First-principles data

* orthorhombic KMn2F7 in Cmmm, No. 65: r2SCAN (remark: doubtful) density of states within about 0.2 eV of the Fermi energy 0.072 states/eV per atom